Simulation summary

diffusion of the Ti self-interstitial along the coincidence interface of C54 TiSi2(001) with Si-terminated 3C-SiC(111), 3:7 commensurate surface cells, twist angle 10.7°, in-plane strains of 1.6% and 1% in SiC, axes chosen so that a < b < c by r2SCAN meta-GGA (remark: this method missed its lab check; an idealized interface; may depend on the cell's width; the defect's lowest form includes an antisite, and might come apart; a path might leave an antisite behind; not relaxed in its magnetic state) => activation energy for migration along [110] 2.34 eV, E$_{a}$ for in-plane migration perpendicular to [110] 2.34 eV, minimum migration barrier over directions, relative to the bulk value 1.26 eV, migration barrier in the easiest direction minus the bulk's, plus the segregation energy -0.89 eV
clean (0001) facet of Ru, inhibitor layer of trichloro(propyl)silane (bound by Si(nPr)Cl3 → SiC3H7Cl* + 2 Cl*), inhibitor coverage 0.6 nm⁻² (molecules), 1.57 nm² cell by r²SCAN+rVV10 (remark: the first product reacted further) => Φ 4.69 eV
reaction Ti(N(CH3)2)2(NH)* → Ti(HN(CH3)2)(N(CH3)2)N* on N/Ti-terminated TiN(100) by optB88-vdW//rev-vdW-DF2 (remark: the same calculation in rev-vdW-DF2 missed its lab check) => intrinsic activation energy of the surface step, from the adsorbed reactant 1.87 eV
Ta3B2 (P4/mbm) by RPBE//rev-vdW-DF2 (remark: not checked against measurements) => enthalpy of formation -0.7 eV per atom
methylated amorphous SiO2 (a model of SiOCH), with 2.8 Si-CH3 and 1.4 OH per nm², reaction O-H* + benzaldehyde → O-(benzaldehyde·H)*, 1.45 nm² cell by r²SCAN+rVV10 (remark: one patch of a glass that a learned potential made; the slab may have a lower form) => final-state (FS) bond length of the new H–O bond 0.96 Å, final-state (FS) bond length of the new C–O bond 1.44 Å
O vacancy close to the Ge(001)/Al$_{2}$O$_{3}$ interface, in amorphous Al$_{2}$O$_{3}$, 1.4 Å from interface 1 (Al$_{2}$O$_{3}$ on the top Ge(001) surface), site bonded to 1 Al and 1 Ge by HSE06 hybrid DFT (remark: one site in one model; shallow levels aren't counted; includes a wider rearrangement of the stack; a lower structure may be missing) => thermodynamically stable charge state with the Fermi level at the Ge valence band maximum 2 e, q at E$_{F}$ = E$_{CBM}$ of Ge 0.00 e
gas-phase reaction BMe2(OSiH3) → BMe(OSiH3) + Me by a collision-limit estimate on PBE0-D3(BJ) (remark: not checked against measurements) => log₁₀ of the upper-bound high-pressure-limit rate coefficient in s⁻¹ at 200 °C -27.5, log₁₀ of the upper-bound high-pressure-limit rate coefficient in s⁻¹ at 300 °C -19.5, log₁₀ of the upper-bound high-pressure-limit rate coefficient in s⁻¹ at 400 °C -13.9
wurtzite GaN (P63mc), interstitial Pt, net spin 0 μB at charge +2 and 1 μB at charge +1 by DD-r²SCAN => double donor level (2+/1+) above E$_{v}$ 0.86 eV, double donor level (2+/1+) below E$_{c}$ 2.83 eV
SiFI₃ adsorbate on Ni-terminated δ-Ni₂Si(100) (lattice axes b < a < c) by optB88-vdW//rev-vdW-DF2 (remark: the same calculation in rev-vdW-DF2 missed its lab check on binding energies) => adsorption free energy in the harmonic approximation at 200 °C and 10 Pa -0.46 eV, adsorption free energy in the harmonic approximation at 300 °C and 10 Pa -0.18 eV, adsorption free energy in the harmonic approximation at 400 °C and 10 Pa 0.08 eV
the gas-phase dissociative electron attachment e⁻ + Ga(MeCp)Me → Ga(MeCp) + CH3⁻ by ωB97M-V//ωB97X-D3(BJ) (remark: not checked against measurements) => thermochemical threshold at 0 K 0.23 eV
a-Ga-Zn-O (cation ratio Ga:Zn = 2:1), O atom (of a hydroxyl; neighbours Ga at 1.90 Å (which has 4 O), Zn at 1.99 Å (4 O), Zn at 2.19 Å (4 O); H at 1.005 Å; 1.01 Å from the defect) at interstitial H (charge -1; as a hydroxyl; nearest metals Ga at 2.4 Å, Zn at 2.4 Å, Ga at 2.7 Å, Ga at 2.9 Å and Ga at 2.9 Å) by r2SCAN meta-GGA (remark: not checked against measurements; a learned potential made the glass; metals trap two of the electrons, and in HSE06 such forms are almost never as stable as charge +1; includes a lasting rearrangement of the glass; without the cell's charged background, about 0.2 eV higher per unit of positive charge; with the core hole its sign may differ) => initial-state contribution to the O 1s binding energy shift from the average over O atoms in the defect-free film 1.10 eV, defect-induced initial-state shift in the O 1s binding energy of the same atom 1.92 eV
a-In-Zn-O (cation ratio In:Zn = 1:3), O atom (neighbours Zn at 1.96 Å (which has 4 O), Zn at 1.99 Å (4 O), Zn at 2.06 Å (5 O), In at 2.12 Å (5 O)), pristine, quenched model 2, 1 eV broadening, energies calibrated against the measured ZnO peak by r²SCAN with half a core hole (remark: such values missed their lab check; a learned potential made the glass) => onset energy of the oxygen K-edge NEXAFS spectrum at the 0.25 Mb level 531.41 eV, O K-edge XAS centroid (528–548 eV) 538.76 eV, energy of the 1st of 2 peaks in the oxygen K-edge X-ray absorption spectrum 535.7 eV, O K-edge photoabsorption peak location (no. 2 of 2) 540.1 eV